When RbKLi<sub>2</sub>Se<sub>2</sub> [P4mm, no. 99] is calculated with GGA-PBEsol, the electron band mass is 0.26 m0. We ran r²SCAN on Mg<sub>4</sub>SnGe<sub>3</sub>N<sub>8</sub> [P1, no. 1] and found that its electron band mass is 0.24 m0.